Computed values

| crystal | space group | system | functional | E_vac − E_CBM [eV] |
|---|---|---|---|---|
| HfSi₂C₃(1 0 0) surface | Imm2 | t_film = 8.0 Å | DFT (PBEsol) | 3.63 |
| SnBr2 | P-3m1 | sheet, 2 layers | MS-PBEl | 3.98 |